First-principles data

bismuth aluminum sulfide (Bi₃AlS₆) in R3m by r2SCAN+D4 -> hole conductivity effective mass (directional harmonic mean) 0.784 m_0